Simulation summary

wurtzite InN (space group P63mc), Sr on In's site / DD-RSH-CAM / shortest Sr–N separation, defect charge +1 2.37 Å / Sr dopant offset from the lattice site at q = +1 0.15 Å / shortest Sr–N separation, defect charge 0 2.38 Å / Sr dopant offset from the lattice site at q = 0 0.16 Å / shortest Sr–N separation, defect charge -1 2.37 Å / Sr dopant offset from the lattice site at q = -1 0.01 Å